Calculated properties

r²SCAN predicts that hcp Ru [P63/mmc] (-1% uniaxial strain along [1-100]) has a computed bandgap energy of 0.0 eV. Experimentally, unstrained Ru (hexagonal, P63/mmc) has a band gap of 0 eV (a metal, no gap).